Q: What does ωB97X-D3(BJ) give for the TS of the protolysis MoO(CH3O)2Cl2(g) + CH3OH(g) → MoO(CH3O)3Cl(g) + HCl(g) (singlet pathway)?
A: The Mo-Cl distance (breaking bond) is 3.12 Å, the Mo-Cl Mayer bond order (breaking bond) is 0.30, the H-O distance (breaking bond) is 1.33 Å, the H-O Mayer bond order (breaking bond) is 0.27, the Mo-O distance (forming bond) is 2.00 Å and the Mo-O Mayer bond order (forming bond) is 0.66.

Q: What does ωB97X-D3(BJ) give for the encounter complex in the gas-phase protolytic reaction of MoClF3 with HF yielding MoF4 and HCl (triplet state)?
A: The Mo-Cl distance (bond that the reaction breaks) is 2.27 Å, the Mo-Cl Mayer bond order (bond that the reaction breaks) is 0.98, the H-F distance (bond that the reaction breaks) is 0.94 Å, the H-F Mayer bond order (bond that the reaction breaks) is 0.90, the Mo-F distance (bond that the reaction forms) is 2.37 Å and the Mo-F Mayer bond order (bond that the reaction forms) is 0.21.

Task: estimate the ωB97X-D3(BJ) result for the gas-phase ligand exchange Mo(N(CH3)2)4 + AlCl3 → Mo(N(CH3)2)3Cl + Al(N(CH3)2)Cl2.
Answer: Mo-Cl distance (new bond in the first product) 2.31 Å, Mo-Cl Mayer bond order (new bond in the first product) 0.95, Hirshfeld charge on the Mo in the first product 0.60 e, Al-N distance (new bond in the second product) 1.75 Å, Al-N Mayer bond order (new bond in the second product) 1.25 and Hirshfeld charge on the Al in the second product 0.55 e

Q: What does ωB97X-D3(BJ) give for the TS of the protolysis MoCl5(g) + CH3CH2OH(g) → Mo(CH3CH2O)Cl4(g) + HCl(g) (on the doublet potential energy surface)?
A: The Mo-Cl distance (breaking bond) is 2.66 Å, the Mo-Cl Mayer bond order (breaking bond) is 0.55, the H-O distance (breaking bond) is 1.32 Å, the H-O Mayer bond order (breaking bond) is 0.29, the Mo-O distance (forming bond) is 1.95 Å and the Mo-O Mayer bond order (forming bond) is 0.73.